{"compound": "LiCd2SbTe", "space_group": "R3m", "method": "r2SCAN", "V/N [Å3/atom]": 30.9}
{"compound": "PoO(OH)F", "space_group": "P212121", "method": "HSE06 with spin-orbit coupling", "energy gap Eg from the HSE06 hybrid functional with spin–orbit interaction [eV]": 3.50, "HSE06 spin splitting at the valence band maximum [meV]": 15, "Rashba parameter at the valence band maximum (HSE06) [eV Å]": 0.24, "fraction of the valence-band-edge spin texture along a single axis (HSE06) [%]": 92, "overall weight of one spin axis in the VB-edge spin texture with the HSE06 hybrid functional [%]": 92, "CBM spin splitting (HSE06) [meV]": 51}
{"compound": "LiScSi (lithium scandium silicide)", "space_group": "P4/nmm", "method": "isotropic Eliashberg theory in PBEsol", "Tc (isotropic Migdal–Eliashberg) [K]": 0.0}
{"compound": "SbOCl", "space_group": "P4/nmm", "method": "r2SCAN", "formation energy [eV atom⁻¹]": -1.23, "experiment": "SbOCl (P21/c): formation enthalpy -374 kJ/mol (298.15 K)"}
{"compound": "SbPO4", "space_group": "P2_1/m", "method": "r²SCAN with independent particles and G0W0's gap, where absorption reaches 1 per μm", "remark": "by direct transitions alone, 0.42 eV above the indirect gap", "photon energy at α = 1 × 10⁴ cm⁻¹ [eV]": 7.08}
{"compound": "ScInS2 (scandium indium sulfide)", "space_group": "P6_3/mmc", "method": "r2SCAN", "V/N [Å3/atom]": 22.5}
{"compound": "Cs3CrN3", "space_group": "C2/m", "method": "r2SCAN", "theoretical density [g cm⁻³]": 4.91, "energy above the convex hull of competing phases [meV atom⁻¹]": 7, "cohesive energy of the solid [eV atom⁻¹]": 3.21}
{"compound": "intermetallic CsAu2Ga", "space_group": "R-3m", "method": "phonons alone in PBEsol, at 300 K", "electron mean free path at 300 K [nm]": 3.5}